Calculated properties

fluorinated wurtzite ZnO(10-10), with 11.9 F per nm², ligand transfer F* + BBr3 → Br* + BFBr2, which hands Br to a top Zn atom (originally bonded to 4 F and 1 O), 1.34 nm² cell by transition-state theory on RPBE//r2SCAN+rVV10 (remark: r2SCAN+rVV10 missed its lab check on barriers; a barrierless path may exist; a higher saddle may lie on the way; much of the barrier may be the way back from a partly reacted state; the barrier may be largely the molecule's release from another site; the surface is metastable, as it has a lower form) -> log10 of the rate of crossing the barrier in s⁻¹ (from the gas at 1 Torr, per free site, 150 °C) -7.8, log10 of the rate of crossing the barrier in s⁻¹ (from the gas at 1 Torr, per free site, 250 °C) -6.1, log10 of the rate of crossing the barrier in s⁻¹ (from the gas at 1 Torr, per free site, 350 °C) -4.9
gas-phase reaction [BCl2(OH)]2 → 2 BCl2(OH) by r2SCAN-D4//PBE0-D3(BJ) (remark: not checked against measurements; the dimer is a loose pair) -> dissociation enthalpy at 298 K 22.7 kJ/mol
cubic BAs [F-43m], F on As's site, neutral, F relaxed off the site, 1e20 defects/cm³ by PBEsol (partly with r2SCAN force constants) + T-matrix and Boltzmann transport (remark: the same calculation in r2SCAN missed its lab check; from a small supercell, whose images affect the defect strongly) -> mean phonon-defect scattering rate from the force-constant change alone (1.5 THz) 2.8 ns⁻¹, mean phonon-defect scattering rate from the force-constant change alone (2 THz) 220 ns⁻¹, mean phonon-defect scattering rate from the force-constant change alone (3 THz) 56 ns⁻¹, mean phonon-defect scattering rate from the force-constant change alone (4 THz) 92 ns⁻¹, mean phonon-defect scattering rate from the force-constant change alone (6 THz) 87 ns⁻¹, mean phonon-defect scattering rate from the force-constant change alone (8 THz) 73 ns⁻¹
InGaZnO4 (amorphous, low density, 5.24 g/cm³), Zn atom (bonded to 4 O at 1.92 to 2.06 Å), non-defective cell, melt-quench realization 2 by r²SCAN (remark: such values missed their lab check; a learned potential made the glass) -> quadrupole coupling C_Q of ⁶⁷Zn -25.9 MHz, field-gradient asymmetry η 0.24
amorphous In2O3, O atom (bonded to 4 In; 3.17 Å from the defect) at an O vacancy holding one H (charge +1; as H on metal; the missing O was bonded to 3 In; nearest metals In at 2.0 Å, In at 2.2 Å, In at 2.5 Å, In at 3.2 Å and In at 3.7 Å) by LAK on r2SCAN geometries (remark: such values missed their lab check; a learned potential made the glass) -> quadrupole coupling C_Q of ¹⁷O -3.24 MHz
a-In–Ga–Zn–O with cation ratio In:Ga:Zn = 1:1:2, O atom (bonded to 1 In and 2 Zn; to 1 In and 3 Zn without the defect; 2.95 Å from the defect) at an O vacancy (charge 0; the missing O was bonded to 2 In and 1 Ga; nearest metals In at 2.0 Å, In at 2.4 Å, Ga at 2.6 Å, Zn at 3.1 Å and In at 3.8 Å) by r²SCAN (remark: such values missed their lab check; a learned potential made the glass) -> quadrupole coupling C_Q of ¹⁷O 4.05 MHz, field-gradient asymmetry η 0.83
MoSi2 [I4/mmm, No. 139], (112) cleavage, C11b-type structure, split across a 0.67 Å interlayer gap, exposing silicon on each face by r²SCAN (remark: not checked against measurements) -> relaxed work of separation (both faces together, in the 1×1 cell) 5.08 J/m², rigid work of separation (both faces together, unrelaxed) 5.64 J/m², peak traction (in rigid separation) 42.6 GPa, opening at the peak traction 0.67 Å, rigid work of separation per broken bond 0.72 eV
clean RuAl(110), surface Al atom (bonded to 6 Ru, and to 2 O of the adsorbate; 0.2 Å above the adsorbate-free surface's top heavy atom) beside reacted O2 (split into 2 × O (on Al and Ru)), surface coverage 1.00 nm⁻² by r2SCAN on r2SCAN+rVV10 geometries (remark: other products may be lower) -> Bader charge of Al (ground state) 2.20 e, Bader charge of Al (with the core hole, counting its charge) 1.54 e
β-Si3N4(0001) surface terminated with 6.0 NH2 and 6.0 NH per nm², band of the symmetric N-H stretch of weakly hydrogen-bonded NH2 bonded to Si (one mode per cell) at the reacting site after the step N-H* + SiMe3Cl → N-SiMe2Cl* + CH4, A_cell = 1.5 nm² by HSE06-D3(BJ) (remark: not checked against measurements; the product may have lower forms) -> infrared intensity (per cell, field normal to the surface) 5.3 km/mol
interstitial H near the interface of amorphous HfO2 on amorphous Al2O3, 0.8 Å into the amorphous Al2O3 from interface 2, bonded to 1 O at charge +1, bonded to 2 Hf at charge -1 by HSE (remark: one site in one model; a metastable level; the H stays a proton, with its electrons on the stack's own atoms; a charge may be bound only by the small cell; its depth differs with its charge; this method missed its lab check; includes rebonding) -> vertical level above valence band of amorphous HfO2 (charge 0 to +1) 2.93 eV, relaxation energy after the vertical transition (charge 0 to +1) 1.97 eV, mass-weighted displacement ΔQ between the charge states (+1/0) 21.3 amu^½ Å
gas-phase ion-pair formation e⁻ + tBuF → CH3CF(CH2)CH3⁺ (rearranged) + H⁻ + e⁻, parent molecule: tert-butyl fluoride by ωB97M-V//ωB97X-D3(BJ) (remark: not checked against measurements) -> thermochemical threshold energy at 0 K 10.45 eV
monoclinic HfO2 [P21/c], interstitial H, in its lowest form at each charge by DD-r2SCAN (remark: not checked against measurements) -> transition level above valence band (+1/-1) 4.52 eV, pressure coefficient of the transition level's height above the valence band (+1/-1) 15 meV/GPa, pressure coefficient of the transition level's depth below the conduction band (+1/-1) -7 meV/GPa
the reaction C2H5* → CH3* + CH2* on Si-terminated NiSi2(111) by RPBE//rev-vdW-DF2 -> activation barrier from the adsorbed reactant 2.75 eV
TiN [Fm-3m], free-standing 0.85 nm thick (100) film, 4 atomic layers by RPBE on rescaled r2SCAN geometries -> density of states at the Fermi level 0.641 states/(eV atom)
Ru(10-11) with adsorbed CH2C(CH)OH by rev-vdW-DF2 -> net Bader charge on the adsorbate -0.55 e, work function change on adsorption (one adsorbate per 0.93 nm²) -0.58 eV, highest harmonic wavenumber of the adsorbate 3613 cm-1
BN* → B* + N* on Al/Ni-terminated NiAl(110) by rev-vdW-DF2 -> B-N distance in the transition state (breaking bond) 2.21 Å, magnitude of the transition state's imaginary frequency (rigid slab) 123 cm-1, net Bader charge on the adsorbate in the transition state -2.46 e, zero-point correction to the forward barrier -0.05 eV
zinc-blende AlP [F-43m, No. 216], P vacancy, defect charge +1, concentration 1e20 cm⁻³, carrier-phonon scattering not included by r2SCAN + T-matrix and Boltzmann transport (remark: this method missed its lab check on dopants that give free carriers; the defect's scattering is probably a little low; a lower structure may have been missed; this charge state may not be the stable one; rough, as an atom is too loosely held to be harmonic) -> lattice thermal conductivity at 200 K 46.8 W/(m K), lattice thermal conductivity at 400 K 29.0 W/(m K), lattice thermal conductivity at 600 K 21.6 W/(m K)
gaseous SbEt3, name: triethylantimony by binary-encounter-Bethe (BEB) theory on Hartree-Fock orbitals with an ωB97M-V threshold (remark: not checked against measurements) -> total electron-impact ionization cross section at 70 eV 21.5 Å², total electron-impact ionization cross section at 100 eV 20.5 Å², total electron-impact ionization cross section at 200 eV 15.8 Å², total electron-impact ionization cross section at 500 eV 9.08 Å², total electron-impact ionization cross section at 1000 eV 5.45 Å²
clean C54-TiSi2(001), W atom (bonded to 6 C, and to Si of the surface) of intact adsorbed W(CO)6, surface coverage 0.64 nm⁻² by r2SCAN ΔSCF on r2SCAN+rVV10 geometries (remark: its lab check passed, but had no case like this; the thin slab distorts; the surface is metastable, as it has a lower form; its calibration, in a metal, may not carry over; at best metastable, as a reacted form is lower; less sure for a transition metal in a compound) -> core-level W 4f7/2 binding energy (from the Fermi level, calibrated to one measured line) 31.26 eV
gaseous GeCl2(NMe2)2, name: dichlorobis(dimethylamino)germane by binary-encounter-Bethe (BEB) theory on Hartree-Fock orbitals with an ωB97M-V threshold (remark: not checked against measurements) -> total electron-impact ionization cross section at 70 eV 23.6 Å², total electron-impact ionization cross section at 100 eV 23.0 Å², total electron-impact ionization cross section at 200 eV 18.2 Å², total electron-impact ionization cross section at 500 eV 10.6 Å², total electron-impact ionization cross section at 1000 eV 6.43 Å²
Al3V [I4/mmm, No. 139], 0.2 at% V above stoichiometry, D0_22 (tI8) polymorph by RPBE + transition-state theory with r2SCAN vibrations (remark: the same calculation in r2SCAN missed its lab check on diffusion in compounds; a lower path may exist) -> Arrhenius activation energy at 300 °C of the net-transport (not tracer) diffusivity of whole formula units (along c) 2.36 eV, log10 of the net-transport (not tracer) diffusivity of whole formula units in cm²/s at 100 °C (along c) -34.5, log10 of the net-transport (not tracer) diffusivity of whole formula units in cm²/s at 300 °C (along c) -23.3, log10 of the net-transport (not tracer) diffusivity of whole formula units in cm²/s at 400 °C (along c) -20.3
Si [Fd-3m, No. 227], interstitial O atom at a coherent twin interface on the (111) plane, charge state 0 by HSE06 on r2SCAN geometries (VASP) (remark: not checked against measurements) -> segregation energy (on the lowest site in the fault, negative if bound) -0.017 eV
amorphous In-Ga-Zn oxide (In:Ga:Zn = 2:2:1), O atom (bonded to 3 In and 1 Ga; 3.91 Å from the defect) at interstitial H (charge +1; as a hydroxyl; nearest metals In at 2.6 Å, In at 2.8 Å, In at 2.9 Å, In at 3.0 Å and Ga at 3.1 Å) by LAK on r2SCAN geometries (remark: such values missed their lab check; a learned potential made the glass) -> quadrupole coupling C_Q of ¹⁷O -1.80 MHz
amorphous SiO2 with 4.1 OH per nm², reaction O-H* + WF6 → O-WF5* + HF at a full inhibitor layer of acetic acid (bound by AcOH + OH* → C2H3O2* + H2O; 3.4 per nm²), less one molecule per cell,, 1.45 nm² cell, gas at 10 Pa by transition-state theory on optB88-vdW//r2SCAN+rVV10 (remark: not checked against measurements; one patch of a glass that a learned potential made; the slab has a lower form; with estimated vibrations) -> Arrhenius activation energy of the reaction from the adsorbed state (400 °C) 0.87 eV, log10 of the rate constant of the reaction from the adsorbed state in s⁻¹ (400 °C) 5.4, log10 of the reverse rate constant in s⁻¹ (400 °C) 6.2, log10 of the reaction probability per collision (400 °C) -7.2